First-principles data

free-standing (101) slab of tetragonal (P42/nmc) ZrO2 with 6 cation layers, indexed on a 3.6 × 3.6 × 5.2 Å cell, with 2 H2O taken up on each face, doped with 1 Al for Zr and 1 interstitial H per 45 Å² cell, dopants in the middle layers; LDA on r2SCAN+rVV10 geometries (remark: not checked against measurements; the doped film is only metastable; sensitive to the arrangement of H); absolute change on doping in the vacuum-level difference between the two faces 0.11 eV